Crystal	Symmetry	Case	Functional	Total magnetic moment per atom [μB per atom]
CrRbF6	R-3, no. 148	-3.6% biaxial (0001) strain at constant perpendicular cell length	r2SCAN	0.12